First-principles data

[r2SCAN+rVV10] unsupported (100) nanosheet comprising 6 cationic layers of m-ZrO₂ (P21/c), NH₃ adsorbed on both faces, 1 per 28 Å² on each (remark: not checked against measurements): γ_surf (mean of both faces, relative to the crystal and free NH3 at 0 K) = 1.02 J m-2, relative energy (references: bulk monoclinic P21/c and free NH₃, 0 K) = 293.6 meV per cation, ΔE per adsorbed NH₃ with respect to the clean film (negative when adsorption is favored) = -1.610 eV
[RPBE on rescaled PBEsol geometries] nickel monoaluminide (Pm3̄m), (320) facet, unreconstructed vicinal with (110) terraces, minimum-energy edge termination in PBEsol with chemical potentials halfway between their limits, least coordinated site 8-coordinate Al, 0.5 extra Al per repeat compared with bulk and terraces (remark: not checked against measurements): γ_surf (chemical potentials midway between the pure elements' limits) = 1.58 J m-2